Computed values

Compound & Symmetry & Theory & Calculated minimum direct band gap [eV] \\
\hline
PdAgF₄ & I4/mcm & HSE06 & 0.85 \\
LiMn3S6 & C2/m & HSE06 & 0.71 \\